Simulation summary

CaSrF4 (space group R-3m), (11-20) surface, 7.9 Å film / DFT-PBEsol / mean nearest-neighbor separation: 2.320 Å / height difference between the highest and lowest nuclei in the film: 6.053 Å / minimum interatomic distance: 2.244 Å
TiPtSi (space group #62), (010) surface, 5.7 Å thin film / DFT-PBEsol / mean nearest-neighbor separation: 2.440 Å / height difference between the highest and lowest nuclei in the film: 4.101 Å / minimum interatomic distance: 2.314 Å
TiNbSi4 (space group F222), (110) surface, 8.3 Å film / DFT-PBEsol / mean nearest-neighbor separation: 2.508 Å / height difference between the highest and lowest nuclei in the film: 7.207 Å / minimum interatomic distance: 2.468 Å
MnRuP2 (space group #31), (100) surface, 5.9 Å thin film / DFT-PBEsol (remark: doubtful) / mean nearest-neighbor separation: 2.227 Å / height difference between the highest and lowest nuclei in the film: 4.549 Å / minimum interatomic distance: 2.135 Å
MnP-type palladium monogermanide, (001) surface, 6.3 Å thin film / DFT-PBE / mean nearest-neighbor separation: 2.512 Å / height difference between the highest and lowest nuclei in the film: 5.147 Å / minimum interatomic distance: 2.506 Å
rock-salt calcium monoselenide (space group #225), (110) surface, 6.3 Å thin film / DFT-PBE / mean nearest-neighbor separation: 2.929 Å / height difference between the highest and lowest nuclei in the film: 4.261 Å / minimum interatomic distance: 2.874 Å
Pb5S3SeTe (space group R3m), (11-20) surface, 6.4 Å film / DFT-PBEsol / mean nearest-neighbor separation: 2.715 Å / height difference between the highest and lowest nuclei in the film: 4.626 Å / minimum interatomic distance: 2.519 Å
TiNbN2 (space group #156), (11-20) surface, 6.4 Å thin film / DFT-PBE / mean nearest-neighbor separation: 1.938 Å / height difference between the highest and lowest nuclei in the film: 4.864 Å / minimum interatomic distance: 1.889 Å
Fe2SeTe (space group #187), (11-20) surface, 8.0 Å thin film / DFT-PBE / mean nearest-neighbor separation: 2.485 Å / height difference between the highest and lowest nuclei in the film: 8.568 Å / minimum interatomic distance: 2.389 Å
NaAg4Br5 (space group #12), (100) surface, 12.0 Å thin film / DFT-PBE / mean nearest-neighbor separation: 2.740 Å / height difference between the highest and lowest nuclei in the film: 11.49 Å / minimum interatomic distance: 2.633 Å
KO3Br (space group R3m), (11-20) surface, 14.8 Å film / DFT-r2SCAN / mean nearest-neighbor separation: 1.889 Å / height difference between the highest and lowest nuclei in the film: 13.81 Å / minimum interatomic distance: 1.657 Å
Zr4PtZn, film with its surfaces parallel to the (100) planes, film thickness ca. 11 Å, Miller indices {001} in the underlying tetragonal lattice, Hf substitution at the outermost Zr positions / DFT-PBEsol / mean nearest-neighbor separation: 2.751 Å / distance between the outermost atomic planes: 8.879 Å / dNN between a substituted site and the rest of the film: 2.601 Å
CoTi, film with its surfaces parallel to the (110) planes, approximately 12 Å thick, with Al on the outermost Ti sites / DFT-PBEsol / mean nearest-neighbor separation: 2.425 Å / distance between the outermost atomic planes: 10.31 Å / dNN between a substituted site and the rest of the film: 2.551 Å
Sn2PbSeTe2 (space group #156), (11-20) surface, 6.6 Å thin film / DFT-PBEsol / mean nearest-neighbor separation: 2.822 Å / height difference between the highest and lowest nuclei in the film: 4.444 Å / minimum interatomic distance: 2.560 Å
zinc-blende GaN (space group F-43m), (110) surface, 8.1 Å film / DFT-PBEsol / mean nearest-neighbor separation: 1.901 Å / height difference between the highest and lowest nuclei in the film: 6.431 Å / minimum interatomic distance: 1.844 Å
CaCdS2O8 (space group #38), (010) surface, 6.9 Å thin film / DFT-PBEsol / mean nearest-neighbor separation: 1.616 Å / height difference between the highest and lowest nuclei in the film: 5.821 Å / minimum interatomic distance: 1.459 Å
lithium selenogallate (space group #160), (11-20) surface, 8.1 Å thin film / DFT-PBE / mean nearest-neighbor separation: 2.388 Å / height difference between the highest and lowest nuclei in the film: 7.123 Å / minimum interatomic distance: 2.283 Å
Fe2CoNi (space group #123), (110) surface, 8.1 Å thin film / DFT (LDA) (remark: doubtful: the cells may differ in a second way, such as a distortion that only some of them made, so their differences needn't come from the stated change) / mean nearest-neighbor separation: 2.350 Å / height difference between the highest and lowest nuclei in the film: 6.264 Å / minimum interatomic distance: 2.337 Å
WGeSi, film with its surfaces parallel to the (110) planes, approximately 12 Å thick, with Ta on the outermost Ge sites / DFT-PBE / mean nearest-neighbor separation: 2.585 Å / distance between the outermost atomic planes: 9.858 Å / dNN between a substituted site and the rest of the film: 2.640 Å
caesium chloride, film with its surfaces parallel to the (110) planes, approximately 14 Å thick, with I on the outermost Cl sites / DFT-PBEsol / mean nearest-neighbor separation: 3.530 Å / distance between the outermost atomic planes: 12.42 Å / dNN between a substituted site and the rest of the film: 3.550 Å
Be2Cd3S4Te (space group #119), (100) surface, 3.9 Å thin film / DFT-PBEsol / mean nearest-neighbor separation: 2.221 Å / height difference between the highest and lowest nuclei in the film: 6.237 Å / minimum interatomic distance: 1.985 Å
CoNiCuSn (space group #11), (010) surface, 8.6 Å thin film / DFT-PBE / mean nearest-neighbor separation: 2.518 Å / height difference between the highest and lowest nuclei in the film: 6.899 Å / minimum interatomic distance: 2.339 Å
CdGa4As4S (space group R3m), (11-20) surface, 6.0 Å film / DFT-r2SCAN / mean nearest-neighbor separation: 2.412 Å / height difference between the highest and lowest nuclei in the film: 4.499 Å / minimum interatomic distance: 2.230 Å
ZrCuSn2 (space group #129), (100) surface, 6.2 Å thin film / DFT-PBEsol / mean nearest-neighbor separation: 2.779 Å / height difference between the highest and lowest nuclei in the film: 4.392 Å / minimum interatomic distance: 2.586 Å
Ca3Au (space group #62), (010) surface, 9.7 Å thin film / DFT-PBEsol / mean nearest-neighbor separation: 2.985 Å / height difference between the highest and lowest nuclei in the film: 8.216 Å / minimum interatomic distance: 2.977 Å
MnPdTe2 (space group #164), (10-10) surface, 3.6 Å thin film / DFT-PBEsol / mean nearest-neighbor separation: 2.740 Å / height difference between the highest and lowest nuclei in the film: 2.265 Å / minimum interatomic distance: 2.719 Å
Ag3Au, film with its surfaces parallel to the (111) planes, approximately 7 Å thick, with Mg on the outermost Ag sites / DFT-PBE / mean nearest-neighbor separation: 2.921 Å / distance between the outermost atomic planes: 4.932 Å / dNN between a substituted site and the rest of the film: 2.931 Å
orthorhombic lanthanum scandium oxide (space group #62), (100) surface, 8.7 Å thin film / DFT-PBEsol / mean nearest-neighbor separation: 2.109 Å / height difference between the highest and lowest nuclei in the film: 7.489 Å / minimum interatomic distance: 1.990 Å
NbSiC2 (space group #186), (10-10) surface, 8.2 Å thin film / DFT (LDA) / mean nearest-neighbor separation: 1.894 Å / height difference between the highest and lowest nuclei in the film: 7.690 Å / minimum interatomic distance: 1.788 Å
PtAs (space group #194), (11-20) surface, 5.8 Å thin film / DFT-PBEsol / mean nearest-neighbor separation: 2.503 Å / height difference between the highest and lowest nuclei in the film: 3.914 Å / minimum interatomic distance: 2.467 Å
WTa2 (space group #69), (010) surface, 4.6 Å thin film / DFT-PBEsol / mean nearest-neighbor separation: 2.680 Å / height difference between the highest and lowest nuclei in the film: 2.224 Å / minimum interatomic distance: 2.550 Å
scheelite-type CaZnF4, (001) surface, 11.2 Å thin film / DFT-PBE / mean nearest-neighbor separation: 2.009 Å / height difference between the highest and lowest nuclei in the film: 10.34 Å / minimum interatomic distance: 1.923 Å